{"formula": "B4 ZnO", "case": "(N_O + N_O) complex", "xc": "DFT-r2SCAN", "binding energy (N_O⁺ + N_O⁺ → (N_O–N_O)²⁺, positive = bound) [eV]": 2.25, "binding energy (N_O⁻ + N_O⁰ → (N_O–N_O)⁻, positive = bound) [eV]": 0.41, "binding energy (N_O⁻ + N_O⁻ → (N_O–N_O)²⁻, positive = bound) [eV]": -0.44}
{"formula": "α-Al₂O₃", "sg": "R3̄c", "case": "(Zn_Al + Zn_Al) complex", "xc": "DFT-r2SCAN", "binding energy (Zn_Al⁺ + Zn_Al⁺ → (Zn_Al–Zn_Al)²⁺, positive = bound) [eV]": -0.27, "binding energy (Zn_Al⁰ + Zn_Al⁺ → (Zn_Al–Zn_Al)⁺, positive = bound) [eV]": 0.21, "binding energy (Zn_Al⁰ + Zn_Al⁰ → (Zn_Al–Zn_Al)⁰, positive = bound) [eV]": 0.19, "binding energy (Zn_Al⁻ + Zn_Al⁰ → (Zn_Al–Zn_Al)⁻, positive = bound) [eV]": 0.24, "binding energy (Zn_Al⁻ + Zn_Al⁻ → (Zn_Al–Zn_Al)²⁻, positive = bound) [eV]": -0.47}
{"formula": "C", "sg": "Fd-3m", "case": "B on C's site next to Mg on C's site", "xc": "DFT-r2SCAN", "binding energy (B_C⁻ + Mg_C⁺ → (B_C–Mg_C)⁰, positive = bound) [eV]": 1.47, "binding energy (B_C⁻ + Mg_C⁰ → (B_C–Mg_C)⁻, positive = bound) [eV]": 0.66, "binding energy (B_C⁻ + Mg_C⁻ → (B_C–Mg_C)²⁻, positive = bound) [eV]": -1.15}
{"formula": "diamond-cubic Ge", "case": "(Si_Ge + Fᵢ) complex", "xc": "DFT-HSE06", "binding energy (Si_Ge⁰ + Fᵢ⁺ → (Si_Ge–Fᵢ)⁺, positive = bound) [eV]": 0.39, "binding energy (Si_Ge⁰ + Fᵢ⁻ → (Si_Ge–Fᵢ)⁻, positive = bound) [eV]": 0.32}